Simulation summary

GaZr<sub>4</sub>O<sub>2</sub>S [P-6m2] was studied in DFT (PBEsol), where its lowest Γ-point phonon frequency excluding acoustic modes (imaginary reported as negative) equals 82.86 cm-1.